We ran r2SCAN+rVV10//rev-vdW-DF2 on CH3C(O)NC* on Ru(0001) (remark: the same calculation in rev-vdW-DF2 missed its lab check) and found that its formation energy (against CH4(g), NH3(g), H2O(g) and H2(g)) is 3.32 eV.
When SiH3 coadsorbed with acac on Rh(111) (acac preadsorbed at 1.9 nm⁻²) (1.57 nm² cell, acac: acetylacetonate) is calculated with optB88-vdW//rev-vdW-DF2 (remark: the same calculation in rev-vdW-DF2 missed its lab check on clean surfaces; an adsorbed state may be short-lived), the formation energy (against SiH4(g) and H2(g)) is -1.69 eV.
When CH3C(O)CC(CH3)O adsorbed on Ru/Si-terminated CsCl-type RuSi(110) is calculated with rev-vdW-DF2 (remark: this method missed its lab check), the formation energy (against CH4(g), H2O(g) and H2(g)) is 4.67 eV.
When IrO(EtCp) adsorbed on Ir(211) is calculated with r2SCAN+rVV10//rev-vdW-DF2 (remark: the same calculation in rev-vdW-DF2 missed its lab check), the formation energy (against Ir(s), CH4(g), H2O(g) and H2(g)) is 5.78 eV.
When CN adsorbed on Al/Rh-terminated RhAl(110) is calculated with rev-vdW-DF2 (remark: this method missed its lab check), the formation energy (against CH4(g), NH3(g) and H2(g)) is 2.22 eV.
When V_O near the a-SiO2/a-InGaZnO4 interface (5.6 Å into the amorphous SiO2 from interface 2, at a site bonded to 2 Si, Fermi level at the VBM of amorphous InGaZnO4, against O2 molecules) is calculated with r2SCAN (remark: one site in one model; not converged with the cell's size; not checked against measurements), the formation energy (charge +2) is 2.23 eV.
We ran HSE06 on the Cl_O defect in a-In-Ga-O (In/Ga = 1/1) (at an O site originally bonded to Ga at 1.83 Å, In at 2.09 Å, In at 2.10 Å, Fermi level at the conduction band minimum, against ½Cl2 and ½O2) (remark: a learned potential made the glass; not checked against measurements; one site in one model) and found that its formation energy (charge +1) is 2.19 eV.
We ran optB88-vdW//rev-vdW-DF2 on TaCl2 adsorbed on Al-terminated Al3Ta(110) (remark: the same calculation in rev-vdW-DF2 missed its lab check) and found that its formation energy (against Ta(s), HCl(g) and H2(g)) is -2.40 eV.
When an O vacancy in amorphous In-Ga oxide (In:Ga = 1:2) (mean over sites, Fermi level at the conduction band minimum, against ½O2) is calculated with HSE06 (relaxed in HSE06) (remark: a learned potential made the glass; not checked against measurements; some of its traps are shallow in r2SCAN, and may ionise in a larger cell), the formation energy (charge 0) is 3.60 eV.
We ran r2SCAN+rVV10//rev-vdW-DF2 on COOH* on W(110) (remark: the same calculation in rev-vdW-DF2 missed its lab check) and found that its formation energy (against H2O(g), CH4(g) and H2(g)) is 0.49 eV.
We ran r2SCAN+rVV10//rev-vdW-DF2 on Mo(CH2CHCH2)* on Mo(321) (remark: the same calculation in rev-vdW-DF2 missed its lab check) and found that its formation energy (against Mo(s), CH4(g) and H2(g)) is 1.69 eV.
When adsorbed CH2CNC on Co/Si-terminated CoSi(100) is calculated with r2SCAN+rVV10//rev-vdW-DF2 (remark: the same calculation in rev-vdW-DF2 missed its lab check; the slab's lower magnetic state isn't used), the formation energy (against CH4(g), NH3(g) and H2(g)) is 4.72 eV.
We ran r2SCAN+rVV10//rev-vdW-DF2 on surface-bound CH3CH2CH2 on silicon-terminated tetragonal WSi2(112) (remark: the same calculation in rev-vdW-DF2 missed its lab check) and found that its formation energy (against CH4(g) and H2(g)) is 0.82 eV.
When substitutional N at the O site in amorphous InGaZnO4 quenched at 270 K/ps (at an O site originally bonded to Ga at 1.87 Å, Zn at 2.03 Å, Zn at 2.05 Å, In at 2.26 Å, Fermi level at the conduction band minimum, against ½N2 and ½O2) is calculated with r2SCAN (remark: a learned potential made the glass; not checked against measurements, and a related check on crystals missed; a single hole may be bound too weakly; one site in one model), the formation energy (charge 0) is 4.62 eV.
When Mo(N(CH3)2)(NH3) adsorbed on Mo/N-terminated β-Mo2N(001) is calculated with r2SCAN+rVV10//rev-vdW-DF2 (remark: the same calculation in rev-vdW-DF2 missed its lab check), the formation energy (against Mo(s), CH4(g), NH3(g) and H2(g)) is 1.08 eV.
When the SiH3SiHSiH3–TiSi2(131) adsorption system (Strukturbericht C54 substrate, Si/Ti termination, Miller indices in the a < b < c setting) is calculated with RPBE//rev-vdW-DF2 (remark: the same calculation in rev-vdW-DF2 missed its lab check), the formation energy (against SiH4(g) and H2(g)) is -0.99 eV.
We ran rev-vdW-DF2 on Ni(CH3N(CH2)CH2CH2N(CH3)CH3)Cl2 on the Ni/Si-terminated NiSi(111) surface (remark: this method missed its lab check; some starts fell apart, so it may be short-lived) and found that its formation energy (against Ni(s), CH4(g), NH3(g), HCl(g) and H2(g)) is 1.80 eV.
When an O vacancy with one H inside, in amorphous InGaO (cation ratio In:Ga = 2:1) (mean over 3 sites with 1 In + 2 Ga around the site, Fermi level at the conduction band minimum, against ½O2 and ½H2) is calculated with HSE06 (remark: a learned potential made the glass; not checked against measurements; some of its traps are shallow in r2SCAN, and may ionise in a larger cell), the formation energy (charge -1) is 5.10 eV.
We ran RPBE//rev-vdW-DF2 on Ta(HF)NF3 adsorbed on the nitrogen-terminated (10-11) face of epsilon-phase TaN (remark: the same calculation in rev-vdW-DF2 missed its lab check; some starts fell apart, so it may be short-lived) and found that its formation energy (against Ta(s), HF(g), NH3(g) and H2(g)) is -6.08 eV.
We ran HSE06 on Si substituting for C close to the interface of SiO2 with the polar 4H-SiC surfaces (3.0 Å into the 4H-SiC from interface 2, the C face, (000-1), of 4H-SiC against SiO2, at a site bonded to 4 Si, Fermi level at the VBM of 4H-SiC, against Si and graphite) (remark: one site in one model; not checked against measurements) and found that its formation energy (charge +1) is 2.89 eV, its formation energy (charge 0) is 3.21 eV, its formation energy (charge -1) is 6.80 eV and its formation energy (charge -2) is 9.81 eV.
We ran optB88-vdW//rev-vdW-DF2 on cyclo[C(CH2CH3)(SiH)CHCHCHCH](ads) on NiSi2(111), Si-terminated (remark: the same calculation in rev-vdW-DF2 missed its lab check) and found that its formation energy (against CH4(g), SiH4(g) and H2(g)) is 5.88 eV.
We ran optB88-vdW//rev-vdW-DF2 on CHCHC(CHC)CHCH* on Co(0001) (remark: the same calculation in rev-vdW-DF2 missed its lab check) and found that its formation energy (against CH4(g) and H2(g)) is 7.44 eV.
When CH2CHCHC adsorbed on Si-terminated NbSi2(10-12) is calculated with RPBE//rev-vdW-DF2 (remark: the same calculation in rev-vdW-DF2 missed its lab check), the formation energy (against CH4(g) and H2(g)) is 5.13 eV.
When interstitial O near the a-Al2O3/a-InGaZnO4 interface (0.8 Å into the amorphous InGaZnO4 from interface 1, bonded to 1 O at charge +2, bonded to 1 Al + 1 Ga + 1 Zn at charge -2, Fermi level at the VBM of amorphous InGaZnO4, against O2 molecules) is calculated with HSE06 (remark: one site in one model; not checked against measurements), the formation energy (charge +2) is -1.79 eV, the formation energy (charge +1) is -0.66 eV and the formation energy (charge 0) is 0.94 eV.
We ran optB88-vdW//rev-vdW-DF2 on Si(CH3)3* on Pt(111) (remark: the same calculation in rev-vdW-DF2 missed its lab check) and found that its formation energy (against CH4(g), SiH4(g) and H2(g)) is -1.01 eV.
When an O vacancy in amorphous In-Ga-Zn oxide (In:Ga:Zn = 1:1:4) (mean over sites, Fermi level at the conduction band minimum, against ½O2) is calculated with HSE06 (relaxed in HSE06) (remark: a learned potential made the glass; not checked against measurements; some of its traps are shallow in r2SCAN, and may ionise in a larger cell), the formation energy (charge 0) is 3.52 eV.
When interstitial O in amorphous In-Zn-O with an In/Zn atomic ratio of 2/1 (at a site where it rests at charge 0 as a peroxide ion, with O bonded to In at 2.20 Å, In at 2.26 Å, and O bonded to In at 2.18 Å, In at 2.26 Å, In at 2.31 Å, Fermi level at the conduction band minimum, against ½O2) is calculated with HISS (remark: a learned potential made the glass; not checked against measurements, and a related check on crystals missed; one site in one model), the formation energy (charge 0) is 0.47 eV and the formation energy (charge -2) is -0.86 eV.
We ran DD-PBE0 on interstitial F in amorphous In-Zn-O with an In/Zn atomic ratio of 1/3 (at a site where it rests at charge -1 as a fluoride ion, with F bonded to Zn at 2.04 Å, Zn at 2.11 Å, In at 2.56 Å, Fermi level at the conduction band minimum, against ½F2) (remark: a learned potential made the glass; not checked against measurements; one site in one model) and found that its formation energy (charge -1) is -3.44 eV.
When Ni(cyclo[CCHCHCHCH]) adsorbed on Ni-terminated δ-Ni2Si(100) (axes b < a < c) is calculated with RPBE//rev-vdW-DF2 (remark: the same calculation in rev-vdW-DF2 missed its lab check), the formation energy (against Ni(s), CH4(g) and H2(g)) is 6.63 eV.
We ran HSE06 on O_i in amorphous In2O3 (at a site where it rests at charge 0 as a peroxide ion, with O bonded to In at 2.13 Å, In at 2.21 Å, and O bonded to In at 2.18 Å, In at 2.28 Å, Fermi level at the conduction band minimum, against ½O2) (remark: a learned potential made the glass; not checked against measurements, and a related check on crystals missed; a single hole may be bound too weakly; one site in one model) and found that its formation energy (charge -1) is 0.82 eV.
We ran optB88-vdW//rev-vdW-DF2 on atomic Si adsorbed on Si-terminated tetragonal MoSi2(112) precovered with 4.8 Si per nm² (1.24 nm² cell) (remark: the same calculation in rev-vdW-DF2 missed its lab check on clean surfaces; an adsorbed state may be short-lived) and found that its formation energy (against SiH4(g) and H2(g)) is -0.03 eV and its change in adsorption energy from the clean surface (positive if weaker) is -0.01 eV.
We ran optB88-vdW//rev-vdW-DF2 on Co(CO)3 adsorbed on Co/Si-terminated CoSi2(110) (remark: the same calculation in rev-vdW-DF2 missed its lab check) and found that its formation energy (against Co(s), CH4(g), H2O(g) and H2(g)) is 3.52 eV.